With HSE06, we obtain for Pb2Ti3O8 [R-3m] a theoretical smallest direct band-gap energy Eg,dir of 3.28 eV. With r2SCAN+U, we obtain for NiMn2TiO6 [R-3] a theoretical smallest direct band-gap energy Eg,dir of 1.45 eV. Calculations on Ag2PdCl4 [Cmce] with r2SCAN+rVV10 yield a crystal density of 4.82 g/cm^3, an energy relative to competing phases of 14 meV per atom and an E_coh of 2.97 eV per atom. With r2SCAN, we obtain for the point defect Cu_{i} in Mg6Ti9N16 [R-3m] a ΔV on adding one Cu atom of 0.4 Å3 and a ΔM_tot of the cell on adding one Cu atom of 0.00 μ_B. Calculations on a Pt2ZnAl(112) slab [I4/mmm] with r2SCAN+rVV10 yield an E_surf of 1.56 J m-2. With HSE06, we obtain for ScWN3 [R3c] a heat of formation of -0.94 eV per atom. With r2SCAN, we obtain for a Na4Sn2Si3O12(01-12) slab [R-3c] an E_surf of 1.03 J m-2. With r2SCAN, we obtain for a TaMo5N9(001) slab [Cm] an E_surf of 2.37 J m-2. Calculations on BaY4Ga5 [Cmcm] with r2SCAN+rVV10 yield a V/N of 26.6 Å^3/atom. With r2SCAN, we obtain for ScVGe [P-62m] (spin-unpolarized) a heat of formation of -0.57 eV per atom. Calculations on HfZr2N2 [R-3m] with r2SCAN yield a V/N of 14.3 Å^3/atom. Calculations on TiNiSi-type MnCoSi with r2SCAN yield a heat of formation of -0.46 eV per atom.